* InGa3Sb4 [Pm], -4.5% uniaxial strain along [001]: HSE06 hybrid DFT (remark: doubtful: the step to a band edge, which was taken from another method's bands, may not hold here) theoretical band-gap energy 0.00 eV; vs experimental value: unstrained Ga0.75In0.25Sb (alloy, F-43m): band gap 0.5 eV (polycrystal, 300 K, electrical and optical)
* B2NAs [Cmm2]: DFT-LDA theoretical band-gap energy 0.26 eV